DFT results

[RPBE] Pt2Si [I4/mmm, #139], oxygen displaced off-center from the platinum lattice site (remark: not checked against measurements): ΔE_f relative to the most stable O site (Pt-rich limit set by E_f = 0 for a native defect) = 0.00 eV, ΔE_f relative to the most stable O site (Si-rich limit set by E_f = 0 for a native defect) = 0.00 eV, E_f − E_f,min for O sites at mid-range chemical potentials = 0.00 eV
[DFT-r2SCAN] RhSi [Pnma], off-center O on Rh's site (remark: not checked against measurements): ΔE_f relative to the most stable O site (Rh-rich limit set by E_f = 0 for a native defect) = 2.04 eV, ΔE_f relative to the most stable O site (Si-rich limit set by E_f = 0 for a native defect) = 0.00 eV, E_f − E_f,min for O sites at mid-range chemical potentials = 0.00 eV